* NbO(PO4) (niobium oxyphosphate) [Pna2_1, orthorhombic]: r²SCAN shifted to the HSE06 gap direct absorption edge (α = 1 μm⁻¹) 3.94 eV, calculated absorption onset relative to the band gap 0.05 eV, direct absorption edge (α = 10 μm⁻¹) 4.62 eV, direct-transition absorption coefficient α(589 nm) 0.00 per μm, ideal solar cell efficiency η (thickness L = 0.5 μm, direct absorption) 0.1 %
* Heusler InNi2Ti: r²SCAN number of electrons in occupied 3d states per Ni atom 8.9, occupied Ni 3d band center relative to the Fermi level -2.09 eV, number of electrons in occupied 3d states per Ti atom 2.9, occupied Ti 3d band center relative to the Fermi level -2.26 eV, number of electrons in occupied 5s states per In atom 1.2, occupied In 5s band center relative to the Fermi level -6.97 eV
* CoGeNiO4 [Imma, orthorhombic]: r²SCAN+U V/N 10 Å³/atom
* BaF6Os [R-3, rhombohedral]: r²SCAN valence-band hole effective mass within the ab plane 17 m_e, c-axis hole effective mass 30 m_e
* YMnCo3B [P6/mmm]: r²SCAN Y 4d contribution to N(EF) in states per eV per Y atom 0.31, Mn 3d contribution to N(EF) in states per eV per Mn atom 0.34, Co 3d contribution to N(EF) in states per eV per Co atom 0.85, B 2p contribution to N(EF) in states per eV per B atom 0.14
* Ca3MgSn2 [Ibam, orthorhombic]: HSE06 calculated band gap Eg 0.5 eV
* Co4Si [I4/m, tetragonal]: r²SCAN total magnetic moment per atom 1.3 μ_B/atom
* HfMgPt4Si2 [Amm2, orthorhombic]: r²SCAN calculated band gap including spin-orbit coupling 0.00 eV
* ordered Ta2.2Nb0.8B4 [Immm, orthorhombic]: r²SCAN Ta 5d contribution to N(EF) in states per eV per Ta atom 0.46, Nb 4d contribution to N(EF) in states per eV per Nb atom 0.55, B 2p contribution to N(EF) in states per eV per B atom 0.071
* Cu4Ga4La3 [Immm, orthorhombic]: r²SCAN 450 nm reflectance 46 %, 550 nm reflectance 50 %, 633 nm reflectance 56 %, 650 nm reflectance 59 %
* AgCl6U [C2/m, monoclinic]: HSE06 calculated smallest direct gap 2.52 eV
* ordered Sc3In1.5Ga0.5 [P2_1/m, monoclinic]: r²SCAN μ0M 0.14 T, spin polarization at the Fermi level 27 %
* Cl6KNa2Ti [P1, triclinic]: r²SCAN+U+rVV10 paramagnetic Curie temperature θp 0.62 K
* Rb2CuV2O4(PO4)2 [P21/c]: r²SCAN+U abs(CQ) for Cu 59.6 MHz, highest nuclear quadrupole resonance frequency of copper 30.0 MHz, V-site Vzz 8.76 ×10²¹ V/m², vanadium electric field gradient (EFG) asymmetry parameter 0.56, abs(CQ) for V 11.0 MHz, highest nuclear quadrupole resonance frequency of vanadium 2.28 MHz
* F4FeSn [P-1, triclinic]: r²SCAN+U elastic constant C45 -2.0 GPa, elastic constant C46 -1.6 GPa, elastic constant C56 1.5 GPa
* ε-Ag2V4O11 [C2/m]: r²SCAN mean Ag Bader volume 17.9 Å3, mean V Bader volume 6.6 Å3, mean O Bader volume 12.8 Å3
* B2Nb3Sn2Ti [P3m1, trigonal]: r²SCAN nearest-neighbour Ti–B distance 2.22 Å, nearest-neighbour Nb–B distance 2.26 Å, nearest-neighbour Ti–Sn distance 2.96 Å, nearest-neighbour Nb–Sn distance 2.97 Å
* Ag3Se2TaTe2 [Cmm2, orthorhombic]: r²SCAN+rVV10 shifted to the HSE06 gap calculated absorption onset relative to the band gap 0.54 eV, direct absorption edge (α = 10 μm⁻¹) 2.82 eV, direct-transition absorption coefficient α(589 nm) 0.00 per μm, ideal solar cell efficiency η (thickness L = 0.5 μm, direct absorption) 9.2 %
* GaN4TaZn2 [Pmn2_1, orthorhombic]: HSE06 calculated band gap Eg 3.9 eV
* InNb4Rh5 [P4/mmm, tetragonal]: r²SCAN interband imaginary permittivity ε″ at 0.5 eV 67, interband imaginary permittivity ε″ at 0.75 eV 33, interband imaginary permittivity ε″ at 1 eV 29, interband imaginary permittivity ε″ at 1.25 eV 25, interband imaginary permittivity ε″ at 1.5 eV 24, interband imaginary permittivity ε″ at 2 eV 33
* TiCu3Zn [Cmcm]: r²SCAN C_abs/V of a small sphere in water (400–700 nm) 14 μm²/μm³, C_abs/V of a small sphere in water (700–1350 nm) 5.7 μm²/μm³
* Ce2LiO6Ti [P2_1/c, monoclinic]: r²SCAN+U calculated smallest direct gap 0.06 eV
* Ge2O6V [P2_1/c, monoclinic]: r²SCAN+U total magnetic moment per atom 0.1 μ_B/atom
* C12H10Cl2N2 [P21/c]: r²SCAN+rVV10 energy offset between the first and second valence bands 0.00 eV